First-principles data

At the LAK on r2SCAN geometries level, the P6₃mc phase of ZnO with 1.39% of its oxygen atoms replaced by hydrogen (5.9×10²⁰ cm⁻³) (periodic array of neutral dopants, at the undoped r2SCAN lattice, no spin-orbit coupling) (remark: the same calculation in HSE06 missed its lab check) shows a computed doping-induced change in the separation of the host-like conduction and valence band edges of 0.113 eV.
According to LAK on r2SCAN geometries, Ce:MgZnO₂ (Pmc2₁) at [Ce] = 6.6×10²⁰ cm⁻³, i.e. 3.12% of the Zn sites (ordered alloy, periodic array of neutral dopants, at the undoped r2SCAN lattice, no spin-orbit coupling) (remark: the same calculation in HSE06 missed its lab check) has a computed doping-induced change in the separation of the host-like conduction and valence band edges of 0.028 eV.
According to TASK on r2SCAN geometries, bulk AlSb (F-43m) in which 3.12% of the aluminum sites are occupied by germanium (impurity density 5.4×10²⁰ cm⁻³) (periodic array of neutral dopants, at the undoped r2SCAN+rVV10 lattice, no spin-orbit coupling) (remark: not checked against measurements) has a computed doping-induced change in the separation of the host-like conduction and valence band edges of 0.011 eV.
According to LAK on r2SCAN geometries, In2O3 (Ia-3) with Se on 4.17% of the O sites (1.9×10²¹ cm⁻³) (periodic array of neutral dopants, at the undoped r2SCAN lattice, no spin-orbit coupling) (remark: the same calculation in HSE06 missed its lab check; other states lie between the host-like edges) has a computed doping-induced change in the separation of the host-like conduction and valence band edges of 0.245 eV.
At the TASK on r2SCAN geometries level, SiGe:Be (F-43m, [Be] = 1.5×10²¹ cm⁻³, 6.25% of the Si sublattice) (ordered alloy, periodic array of neutral dopants, at the undoped r2SCAN lattice, no spin-orbit coupling) (remark: the same calculation in HSE06 missed its lab check) shows a computed doping-induced change in the separation of the host-like conduction and valence band edges of -0.130 eV.
According to TASK on r2SCAN geometries, bulk SiGe (F-43m) in which 3.12% of the germanium sites are occupied by beryllium (impurity density 7.3×10²⁰ cm⁻³) (ordered alloy, periodic array of neutral dopants, at the undoped r2SCAN lattice, no spin-orbit coupling) (remark: the same calculation in HSE06 missed its lab check) has a computed doping-induced change in the separation of the host-like conduction and valence band edges of -0.105 eV.
At the LAK on r2SCAN geometries level, SiGe:Zn (F-43m, [Zn] = 1.5×10²¹ cm⁻³, 6.25% of the Ge sublattice) (ordered alloy, periodic array of neutral dopants, at the undoped r2SCAN lattice, no spin-orbit coupling) (remark: the same calculation in HSE06 missed its lab check) shows a computed doping-induced change in the separation of the host-like conduction and valence band edges of -0.229 eV.
According to TASK on r2SCAN+rVV10 geometries, 2H-MoTe₂:V (P63/mmc, [V] = 5.4×10²⁰ cm⁻³, 4.17% of Mo sites) (bulk layered crystal, periodic array of neutral dopants, at the undoped r2SCAN+rVV10 lattice, no spin-orbit coupling) (remark: the same calculation in HSE06 missed its lab check) has a computed doping-induced change in the separation of the host-like conduction and valence band edges of -0.038 eV.